Simulation summary

ordered Zr0.5Ti0.5O2 (space group No. 65), -1% biaxial strain in the (001) plane by GGA-PBEsol → a 6.568 Å, b-axis lattice constant 6.633 Å, lattice parameter c 3.126 Å, theoretical density 4.952 g/cm³, ⟨dNN⟩ 1.977 Å, d_min(Ti–first shell) 1.938 Å; vs experimental value: unstrained Zr0.5Ti0.5O2 (orthorhombic, Pbcn): density = 5.15 g/cm³ (theoretical density from unit cell)
LiBe2SiGe (space group No. 129) by GGA-PBE → a 3.754 Å, lattice parameter c 10.13 Å, theoretical density 2.923 g/cm³, ⟨dNN⟩ 2.381 Å, d_min(Be–first shell) 2.196 Å, maximum distance from Be to its first-shell neighbors 2.397 Å